Simulation summary

We ran DFT (PBE) on a Sr-for-Ba substitution in BaPd2PAs [P4mm] (dopant: Sr, 25%) (remark: doubtful) and found that its density of states within about 0.4 eV of the Fermi level is 0.386 states/eV per atom.
When WMoN2 [Pmm2] is calculated with DFT (PBEsol), the density of states within about 0.4 eV of the Fermi level is 0.531 states/eV per atom.
When Sn substituting for Sc (next to 4 As and 2 Se) in Sc2ZrAs2Se2 [Pmmm] (under +4.5% of biaxial strain in the (010) plane ({001} on the underlying tetragonal axes), 12.5% Sn) is calculated with DFT (PBEsol), the density of states within about 0.4 eV of the Fermi level is 0.459 states/eV per atom.
When CsCl-type LiHg is calculated with AM05, the density of states within about 0.4 eV of the Fermi level is 0.291 states/eV per atom.
When LiRhAl2 [I4/mmm] (with +2% equibiaxial strain applied parallel to (001)) is calculated with DFT (PBE), the density of states within about 0.4 eV of the Fermi level is 0.380 states/eV per atom.
When a Cu-for-Ag substitution (next to 12 Ag) in LiAg7 [Fm-3m] (1/28 substitution) is calculated with DFT (r2SCAN), the density of states within about 0.4 eV of the Fermi level is 0.275 states/eV per atom.
We ran DFT (r2SCAN) on YTh3P7Cl [P1] (dopants on nearby sites) (remark: doubtful: the average over energy may be far from the value at the Fermi level itself, and can even change the other way) and found that its density of states within about 0.4 eV of the Fermi level is 0.053 states/eV per atom.
When a Se-for-Te substitution in a sheet of CuTe (1/16 substitution) is calculated with DFT (PBEsol), the density of states within about 0.4 eV of the Fermi level is 0.331 states/eV per atom.
We ran DFT (PBEsol) on In substituting for Ir in TiIrO4 [Cmmm] (1 in 4) and found that its density of states within about 0.4 eV of the Fermi level is 0.363 states/eV per atom.
When δ-AuSn is calculated with r2SCAN+rVV10, the density of states within about 0.4 eV of the Fermi level is 0.320 states/eV per atom.
We ran rev-vdW-DF2 on Co2PtNi [Pmmm] and found that its density of states within about 0.4 eV of the Fermi level is 1.205 states/eV per atom, its spin polarisation near the Fermi level is -63.85 % and its largest spin moment on one atom is 1.735 μB.
When Ti3VO8 [Cmmm] is calculated with DFT (PBEsol) (remark: doubtful), the density of states within about 0.4 eV of the Fermi level is 0.289 states/eV per atom and the spin polarisation near the Fermi level is 83.69 %.
When a Sb-for-Ge substitution (site 4 of 4) in Sn3SiGe4 [P3m1] (dopant: Sb, 25%) is calculated with DFT (LDA), the density of states within about 0.4 eV of the Fermi level is 0.276 states/eV per atom.
We ran DFT (PBE) on Zr substituting for Sc in L12 ScPt3 [Pm-3m] (1 in 8) (remark: doubtful) and found that its density of states within about 0.4 eV of the Fermi level is 0.582 states/eV per atom.
When Pd2Pt2SiGe3 [I4mm] is calculated with DFT (LDA), the density of states within about 0.4 eV of the Fermi level is 0.221 states/eV per atom.
When NbSiC2 [P3m1] is calculated with DFT (PBEsol), the density of states within about 0.4 eV of the Fermi level is 0.354 states/eV per atom.
We ran SCAN on LaPtIn [P-62m] and found that its density of states within about 0.4 eV of the Fermi level is 0.646 states/eV per atom.
When a Ga-for-Zn substitution (site 1 of 3) in gamma-brass Co2Zn11 (1/22 substitution) is calculated with DFT (PBEsol) (remark: doubtful), the density of states within about 0.4 eV of the Fermi level is 0.360 states/eV per atom.
When TaSnS2 [P63/mmc] is calculated with DFT (PBE) (remark: doubtful), the density of states within about 0.4 eV of the Fermi level is 0.276 states/eV per atom.
We ran DFT (PBEsol) on an Ag-for-Fe substitution (next to 4 Fe, 4 Ni and 4 Pt) in Fe5Co2Pt2Ni [P4/mmm] (dopant: Ag, 10%) and found that its density of states within about 0.4 eV of the Fermi level is 0.872 states/eV per atom, its spin polarisation near the Fermi level is -52.55 %, its net spin moment of the cell is 34.25 μB and its largest spin moment on one atom is 3.039 μB.
We ran PW91 on W2B [I4/mcm] (under -2% of biaxial strain in the (001) plane) and found that its density of states within about 0.4 eV of the Fermi level is 0.545 states/eV per atom.
We ran DFT (PBE) on a neutral Ge vacancy defect in GeSi3C3Sn [P3m1] (biaxially strained by -1.5% in the (0001) plane (ordered-cell indices), supercell of 32 atoms) (remark: doubtful) and found that its density of states within about 0.4 eV of the Fermi level is 0.107 states/eV per atom.
When a neutral C-on-Si antisite (site 3 of 9) in Si3C [P3m1] (36-atom host supercell) is calculated with DFT (PBEsol), the density of states within about 0.4 eV of the Fermi level is 0.234 states/eV per atom.
We ran DFT (PBE) on bcc Ti and found that its density of states within about 0.4 eV of the Fermi level is 2.291 states/eV per atom.